Calculated properties

compound; method; remark; E_diss at 0 K [eV]
dissociation of NiCl(NH2)⁺ into NiCl and NH2⁺ in the gas phase; ωB97M-V//ωB97X-D3(BJ); "not checked against measurements; a ground state's spin is unsure; spin-contaminated; an electronic state is unsure"; 4.65